When a C atom (in C6H17HfN2O2; bonded to 2 H, N and C; one of 2 alike) of the adsorbed product of the step O-Hf(NEtMe)3* + H2O2 → O-Hf(NEtMe)2(OOH)* + HNEtMe (earlier: Hf(NEtMe)4 binds at O-H and loses NEtMe as HNEtMe) on α-cristobalite SiO2(101) surface with 4.9 single silanol groups per nm² (adsorbate coverage of 0.61 per nm²) is calculated with r²SCAN on r²SCAN+rVV10 geometries (remark: the product may have lower forms), the Bader charge on C in the ground state is 0.37 e, the Bader atomic charge q(C) in the core-hole final state, hole charge counted is -0.77 e, the increase in the adsorbate's Bader electron population with the core hole (an overestimate of the charge transfer) is 0.10 and the max–min spread in initial-state C 1s chemical shifts among like atoms is 0.12 eV.

We ran HSE06 on r²SCAN geometries on an O atom (bonded to 1 In and 3 Zn; to 1 In and 4 Zn without the defect; 2.80 Å from the defect) at an O vacancy holding one H (charge +1; as H on metal; the missing O was bonded to 2 In and 2 Zn; nearest metals Zn at 1.8 Å, In at 2.2 Å, In at 2.4 Å, Zn at 2.6 Å and Zn at 3.0 Å) in indium zinc oxide (amorphous, 1 In per 3 Zn) (remark: such values missed their lab check; a learned potential made the glass; the sign means little, as η is near 1) and found that its C_Q(¹⁷O) is -3.81 MHz.

When monoclinic (P21/c) HfO2 with Ca on 3.12% of the cation sites and compensating vacancies on 1.56% of the O sites (clamped to the polar phase's (001) plane at 0% biaxial strain, in its own lowest orientation, one quasi-random Hf31CaO63 cell) is calculated with r²SCAN+rVV10, the average transverse effective charge Z*T of Ca is 2.55 e, the average transverse effective charge Z*T of Hf is 5.10 e and the average transverse effective charge Z*T of O is -2.55 e.

We ran RPBE on a single boron atom on the (111) face of silver (remark: the same calculation in r2SCAN+rVV10 missed its lab check on barriers) and found that its activation energy for adatom hopping along the easiest direction is 0.044 eV.

When near-interface oxygen vacancy in a-Al2O3/a-InGa3Zn2O8 (1.9 Å from interface 2 in a-Al2O3, coordinated by 2 Al, EF at the a-InGa3Zn2O8 VBM, chemical potential referenced to O2 molecules) is calculated with DFT-r2SCAN (remark: one site in one model; not checked against measurements), the defect formation energy E_f for q = +1 is 3.62 eV.

We ran ωB97M(2)//PBE0-D3(BJ) on the gas-phase reaction SiMe2(OMe)2 → SiMe2(OMe) + OMe (remark: not checked against measurements) and found that its bond strength as the dissociation enthalpy at T = 298 K is 508.0 kJ/mol.

We ran r²SCAN-D4//ωB97X-D3(BJ) on gaseous RhHCl2 and found that its energy of the singlet state with respect to the triplet state is 26.8 kJ/mol.

When CH3CCHC(ads) → CH2CCHC(ads) + H(ads) on Al-terminated θ-phase CuAl2(001) is calculated with rev-vdW-DF2 (remark: not checked against measurements; the surface itself rearranges), the energy change of the surface reaction, each species adsorbed on its own is 0.55 eV.

We ran B3LYP-D4/C-PCM with no outer waters on [Cu(NH3)(OH)] in aqueous solution (singlet state, linear geometry) and found that its bond length d(Cu–N_ammonia) is 1.919 Å and its length of the Cu–O(H) bond is 1.845 Å.

We ran ωB97M-V/C-PCM//B3LYP-D4 on the reaction of the OH⁻ anion with GaCl2(H2O)–AsH2 (model compound for GaAs) that cleaves the Ga–As linkage in water (with 3 extra water molecules treated explicitly, 1 mol L⁻¹ etchant, via hydrolysis) (remark: this method missed its lab check; includes the metal's uptake of water; the metal may hold too few waters) and found that its G_rel of the reactant complex (RC) at 25 °C, with the infinitely separated reactants set to zero is -79.3 kJ/mol, its Gibbs energy of the first transition state relative to the separated reactants (Ga-As breaks, 25 °C) is 18.9 kJ/mol, its Gibbs energy of the intermediate relative to the separated reactants (with the bond broken and no new group other than water on the metal, 25 °C) is 1.8 kJ/mol and its ΔG of the product complex vs. separated reactants (25 °C) is -70.0 kJ/mol.

When Al(CH3)3I on the mixed aluminum/scandium-terminated Al3Sc (111) surface is calculated with rev-vdW-DF2 (remark: an adsorbate has partly split), the net atoms-in-molecules (AIM) charge of the adsorbate is -0.74 e, the work-function difference between the surface with and without the adsorbate, one adsorbate per 1.16 nm² is 0.11 eV and the harmonic ν_max of the adsorbate is 3009 cm^-1.

We ran DFT-r2SCAN on an In atom (bonded to 5 O; to 6 O without the defect; 2.39 Å from the defect) at an O vacancy (charge +2; the missing O was bonded to 3 In; nearest metals In at 2.3 Å, In at 2.4 Å, In at 3.0 Å, Ga at 3.5 Å and In at 3.6 Å) in amorphous InGaZnO4 of low density (5.53 g/cm³) (remark: not checked against measurements; a learned potential made the glass; includes a lasting rearrangement of the glass; without the cell's charged background, about 0.2 eV higher per unit of positive charge; with the core hole its sign may differ) and found that its initial-state In 1s binding energy relative to the average for indium in the defect-free film is 0.35 eV and its change in the atom's initial-state In 1s binding energy on introducing the defect is 0.72 eV.